First-principles data

Within BEEF-vdW, neutral interstitial He (He_i) in AgPd3Ti2 (space group P4/mmm, no. 123) (periodic cell with 24 atoms) is found to have a near-Fermi-level density of states (DOS, window half-width ≈ 0.4 eV) of 0.950 states/eV per atom. A neutral Ge-on-Au antisite (next to 10 Au and 2 Ge) in Au8Ge (space group I4/mmm) (27-atom cell) was studied in r2SCAN, where its near-Fermi-level density of states (DOS, window half-width ≈ 0.4 eV) equals 0.317 states/eV per atom. Mg2STe4Zn3 (space group R3m, no. 160) was studied in HSE06, where its calculated lowest direct band-gap energy E_dir equals 2.117 eV. Within optB88-vdW, Pb substituting for In in AuIn (space group P63/mmc) (1 in 16) is found to have a near-Fermi-level density of states (DOS, window half-width ≈ 0.4 eV) of 0.378 states/eV per atom. The neutral B vacancy (V_B) in B2La5N4O2 (space group P-1, no. 2) (periodic cell with 26 atoms) was studied in OFR2, where its near-Fermi-level density of states (DOS, window half-width ≈ 0.4 eV) equals 0.211 states/eV per atom. Within OFR2, Cu substituting for Ag (5-fold site) in Ba2Ag3GaAl4 (space group P-4m2) (16.7% Cu) (remark: doubtful: this method may have relaxed the cell to another structure than the given one) is found to have a near-Fermi-level density of states (DOS, window half-width ≈ 0.4 eV) of 0.563 states/eV per atom. BaEu2NiO5 (space group Immm, no. 71) was studied in r2SCAN, where its near-Fermi-level density of states (DOS, window half-width ≈ 0.4 eV) equals 0.808 states/eV per atom, its spin polarisation of the electronic states near the Fermi level equals 99.33 % and its maximum atom-resolved spin moment equals 6.049 μ_B. Within HSE06, Be substituting for Zn (Be_Zn) in OZn (1 of 18 replaced) is found to have a calculated largest eigenvalue gap in the neighborhood of the Fermi level of 2.661 eV and a calculated occupied-unoccupied gap of 2.661 eV. Measurements on undoped OZn (P63mc) find a band gap of 3.2 eV (300 K). The (110) surface of GaAlSb2 (space group Pca21) (10.6 Å film) was studied in optB88-vdW (remark: doubtful: it includes the strain energy of another functional's geometry), where its surface energy per unit area equals 0.89 J m-2. Within r2SCAN+D3(BJ), N substituting for O (N_O) in Ba2InO6Ru (space group Fm-3m, no. 225) (1 of 18 replaced) (remark: not the ground state) is found to have a net μ_spin per cell of 6 μ_B and a maximum atom-resolved spin moment of 1.737 μ_B. HfS8Ti2Zr (space group P-1, no. 2) was studied in rVV10 (remark: doubtful: the cell and its end members may not have kept one structure), where its energy relative to the composition-weighted average of ZrTiS4 and HfTiS4 in their C2/m forms equals 0.185 meV/atom. GeN2Sr (space group P21/c, no. 14) was studied in HSE06, where its lattice constant a equals 5.977 Å, its lattice parameter b equals 7.758 Å and its unit-cell edge length c equals 5.619 Å.